According to HSE06 ΔSCF on r2SCAN geometries, a hydroxyl's O at an O vacancy holding two H (charge +2) in In₂O₃ in the amorphous state (remark: a learned potential made the glass; without the cell's charged background, about 0.2 eV higher per unit of positive charge) has a ΔE_B(O 1s) relative to the O average in the defect-free film (mean of 4 sites) of 2.15 eV, an E_b(O 1s, lowest of 4 sites) − E_b(O 1s, defect-free film mean) of 1.75 eV and an O 1s core-level binding energy shift relative to the O average in the defect-free film (maximum over 4 sites) of 2.68 eV. At the binary-encounter-Bethe (BEB) theory on Hartree-Fock orbitals with an ωB97M-V threshold level, gaseous nPrCHO (name: butanal) (remark: not checked against measurements) shows a total ionisation cross section σ_ion for 70 eV electrons of 11.1 Å², a total ionisation cross section σ_ion for 100 eV electrons of 11.0 Å², a total ionisation cross section σ_ion for 200 eV electrons of 8.96 Å², a total ionisation cross section σ_ion for 500 eV electrons of 5.35 Å² and a total ionisation cross section σ_ion for 1000 eV electrons of 3.27 Å². According to r2SCAN+rVV10, pyridine (C5H5N) on the clean (111) surface of rhodium (molecularly adsorbed at 1.01 per nm²) (remark: this method missed its lab check) has an adsorption energy, negative when adsorption is favourable of -2.71 eV. At the PBEsol ΔSCF on HSE06 geometries level, an N atom (bonded to 1 H at 1.02 Å and 3 Al at 1.92 to 1.93 Å; 1.1 Å into the Al0.25Ga0.75N from the interface at the N face (000-1) of Al0.25Ga0.75N) in a stack of Al₂O₃-covered Al₀.₂₅Ga₀.₇₅N(0001) (remark: atoms' shifts narrowly missed their lab check; one small model of the interface; the glass has partly ordered) shows a N 1s binding energy shift relative to the average inside the Al₀.₂₅Ga₀.₇₅N layer of 0.63 eV, an initial-state (IS) term of the N 1s core-level shift (CLS) with the mean line inside the Al₀.₂₅Ga₀.₇₅N set to zero of -0.24 eV and a total minus initial-state N 1s core-level shift (both relative to the mean line inside the Al₀.₂₅Ga₀.₇₅N) of 0.87 eV. At the PBEsol + Boltzmann transport with a constant relaxation time level, Re₃N [P-6m2] (cell and coordinates from the r²SCAN meta-GGA) (remark: the same calculation in r2SCAN missed its lab check on Hall coefficients for a constant mean free path) shows an ordinary Hall coefficient R_0 at 295 K in a weak field parallel to a (negative for electron-like carriers) of 0.017 ×10⁻¹⁰ m³/C, an ordinary weak-field Hall coefficient at 295 K with the field along the c axis (negative for electron-like carriers) of -1.77 ×10⁻¹⁰ m³/C and a direction-averaged ordinary low-field Hall coefficient R_H at 295 K (negative for electrons) of -0.579 ×10⁻¹⁰ m³/C. According to rev-vdW-DF2, an ordered monolayer of the carboxylic acid C3H6O2 (R-COOH → RCOO* + H*, R = ethyl, H* on a surface anion) on bare (-111) surface of the monoclinic polymorph of HfO₂ (remark: not checked against measurements; a small difference, which magnifies errors) has a reaction energy ΔE_r per molecule inserted into the monolayer (from 2.29 to 4.58 molecules/nm², negative if downhill) of -1.6 eV. According to ωB97M-V//ωB97X-D3(BJ), the Ru(NH₂)⁺ + NH₂⁻ channel in the electron-impact ion-pair dissociation of gas-phase Ru(NH₂)₂ (remark: not checked against measurements; a ground state's spin is unsure) has a 0 K thermochemical limit for the reaction of 9.72 eV. At the r2SCAN meta-GGA level, Ga-doped SiGe (F-43m, 6.25% of Si sites substituted, 1.5×10²¹ cm⁻³) (ordered alloy supercell, periodic charge-neutral doping, pristine r2SCAN lattice constants, SOC not included) (remark: not checked against measurements) shows an E_VBM − E_F of the pure host at equal hole concentration with a homogeneous compensating background charge of 0.448 eV. At the HSE06 on r2SCAN+rVV10 geometries level, wurtzite Al0.83Sc0.17N with La on 12.5% of the cation sites (stress-free, one quasi-random Al34Sc8La6N48 cell, lowest unconstrained path found for polarization reversal in 48 formula units) (remark: not checked against measurements) shows a transition-state energy for polarization switching, relative to the initial polar state of 20.3 meV per formula unit. At the r2SCAN meta-GGA level, an O atom (bonded to 3 In and 1 Ga at 1.93 to 2.45 Å) in non-crystalline In-Ga oxide of metal composition In:Ga = 2:1 (melt-quench model no. 2, without defects) (remark: such values missed their lab check; a learned potential made the glass) shows a C_Q(¹⁷O) of 3.50 MHz and an electric field gradient asymmetry parameter of 0.27. At the r2SCAN on r2SCAN+rVV10 geometries level, Nb substituting for Li at a (11-20)-oriented 180° domain wall in R3c LiTaO₃ (Y wall, q = +4, defect at rhombohedral fractional coordinates (0.25, 0.25, 0.25) of the non-polar parent, wall area per defect 81 Å²) (remark: not checked against measurements) shows a DW migration barrier, defect-free, same wall area of 0.116 eV. According to r2SCAN meta-GGA, an O atom (bonded to 2 In, 1 Ga and 1 Zn; 3.17 Å from the defect) at an O vacancy (charge 0; the missing O was bonded to 2 In and 1 Ga; nearest metals In at 1.7 Å, In at 1.9 Å, Ga at 2.3 Å, In at 3.3 Å and In at 3.7 Å) in amorphous multicomponent oxide with In, Ga and Zn cations in a mole ratio of 3:1:2 (remark: not checked against measurements; a learned potential made the glass; it may ionize in a larger cell; with the core hole its sign may differ) has an O 1s binding energy shift in the initial-state approximation, relative to the O mean in the pristine film of 0.12 eV and an initial-state contribution to the O 1s binding energy shift, referenced to the same atom with no defect present of 0.15 eV. At the LAK level, H interstitial in a TiN(001)/monoclinic HfO₂(010)/TiN(001) stack (in HfO₂ (monoclinic), d = 10.4 Å from the outer electrode plane at interface 2, 9.4x10^13 cm^-2) (remark: one site in one model) shows a stable charge state for E_F at the electrode Fermi level of -1 e, a defect-induced gain in Bader electrons of the electrode of -0.47 and a charge state of the H atom by Bader charge partitioning of -0.56 e. At the r2SCAN ΔSCF on r2SCAN+rVV10 geometries level, a surface Ge atom (bonded to 3 Ge, and to C of the adsorbate; 0.6 Å below the adsorbate-free surface's top heavy atom) beside reacted Mo(CO)6 (split into C5MoO5 (on Ge) and CO (on Ge)) on adsorbate-free Ge(100) with buckled Ge-Ge dimers in a p(2×2) arrangement (adsorbate coverage of 0.78 per nm²) (remark: its lab check passed, but had no case like this; a 3p hole stands in for the 3d one; other products may be lower) shows a Ge 3d5/2 core ionization energy (relative to the vacuum level of the surface with no adsorbate, calibrated using one experimental peak) of 34.41 eV, a Ge 3d5/2 chemical shift referenced to the substrate's own Ge 3d5/2 line of 0.61 eV, an initial-state part of BE(Ge 3d5/2) − BE(substrate Ge 3d5/2) of 0.40 eV and a ΔBE_final(Ge 3d5/2) vs. substrate peak of 0.21 eV. At the HSE06 on r2SCAN geometries level, an O atom (bonded to 1 In, 1 Ga and 2 Zn; to 1 In, 1 Ga and 1 Zn without the defect; 3.09 Å from the defect) at interstitial H (charge -1; as a hydroxyl; nearest metals Ga at 2.5 Å, In at 2.6 Å, Zn at 2.8 Å, In at 3.0 Å and In at 3.1 Å) in amorphous InGaZnO4 of low density (5.24 g/cm³) (remark: such values missed their lab check; a learned potential made the glass; metals trap two of the electrons, and in HSE06 such forms are almost never as stable as charge +1) shows a C_Q(¹⁷O) of 3.88 MHz. According to r2SCAN+rVV10, wurtzite AlN containing 25 at.% yttrium relative to total cations (zero pressure, one Al₃₆Y₁₂N₄₈ SQS, single-domain state) (remark: this method missed its lab check) has a piezoelectric strain constant d33 of 12.0 pm/V, a piezoelectric strain constant d31 of -5.2 pm/V, a piezoelectric strain constant d15 of -4.9 pm/V and a substrate-clamped piezoelectric response d33,f along c of 7.30 pm/V. At the optB88-vdW//PBE0-D3(BJ) level, the gas-phase reaction Si(CH3)3(OCH(CH2N(CH3)2)(CH3)) → CH3N(CH3)CH2CHCH2 + Si(CH3)3(OH) (remark: the same calculation in ωB97M-V missed its lab check on main-group barriers) shows an enthalpy barrier at 298 K for one step of 226.9 kJ/mol. According to LAK on r2SCAN geometries, an O atom (bonded to 3 In; 3.07 Å from the defect) at an O vacancy holding one H (charge +1; as H on metal; the missing O was bonded to 3 In; nearest metals In at 2.1 Å, In at 2.2 Å, In at 2.3 Å, In at 3.5 Å and In at 3.8 Å) in amorphous multicomponent oxide with In, Ga and Zn cations in a mole ratio of 10:1:1 (remark: such values missed their lab check; a learned potential made the glass) has a C_Q(¹⁷O) of 5.85 MHz. According to ωB97X-D3(BJ), the gas-phase insertion MoOF4 + SiH2 → MoO(SiH2F)F3 has a ΔS_r(T = 298 K, P = 1 bar) of -132.7 J/(mol K) and a zero-point energy difference (products minus reactants) of 15.9 kJ/mol. At the HSE06 hybrid DFT level, the Σ13 (510)[001] symmetric tilt grain boundary in diamond-cubic C (remark: not checked against measurements; a lower structure may exist; the cut leaves faces that lie above the crystal's plain ones) shows a separation energy of 8.54 J m-2. At the transition-state theory on optB88-vdW//r2SCAN+rVV10 (no better than guessing on published processes) level, the initial uptake of Hf(NO3)4 after the inhibitor acetic acid (100 Pa; a layer with a one-molecule gap in each cell wherever it stays) on bare W(110) vs. amorphous Si₃N₄ (4.3 nm⁻² NH₂, 4.3 nm⁻² NH) (precursor partial pressure 10 Pa) (remark: r2SCAN+rVV10 missed its lab check on sticking probabilities; first steps on ideal surfaces, not a film's selectivity; one patch of a glass that a learned potential made; the limits are for a further step that takes 1 s or no time; the slab has a lower form; this approach missed its lab check on selectivity; uptake on W(110) is rough) shows a lower limit of log10 r_uptake(W(110)) − log10 r_uptake(Si₃N₄) at 150 °C of 0.0 and a maximum log10 ratio of uptake rates, W(110) over Si₃N₄, at 150 °C (upper bound) of 5.1. According to RPBE//r2SCAN+rVV10, the reaction H2O(g) → O(surface) + H2(g) on copper (100) surface, bare before adsorption, with 15.8 × 10¹⁴ O atoms/cm² adsorbed (cell area 1.01 nm²) (remark: r2SCAN+rVV10 missed its lab check; a rebuilt layer, which a real surface needn't reach; r2SCAN+rVV10's magnetism here may be an artefact) has a mean reaction energy between zero coverage and this coverage of 1.42 eV. At the rev-vdW-DF2 level, CO overlayer on TiN(100) with both N and Ti exposed (A = 1.07 nm²) (remark: the surface itself rearranges; a forced packing, past saturation) shows a WF at 14.9 per nm² of 5.78 eV and a mean Bader charge per adsorbate at 14.9 per nm² of -0.19 e. According to r2SCAN meta-GGA, an In atom (bonded to 4 O; to 5 O without the defect; 2.49 Å from the defect) at an O vacancy holding two H (charge +2; as one H on metal and a hydroxyl; the missing O was bonded to 3 In and 1 Ga; nearest metals Ga at 1.8 Å, In at 2.3 Å, In at 2.5 Å, In at 2.5 Å and Ga at 3.6 Å) in amorphous In-Ga-Zn oxide (In:Ga:Zn = 2:1:2) (remark: such values missed their lab check, which had only other elements; a learned potential made the glass; the sign means little, as η is near 1) has a ¹¹⁵In nuclear quadrupole coupling constant (C_Q) of -252 MHz and an electric field gradient asymmetry parameter of 0.94.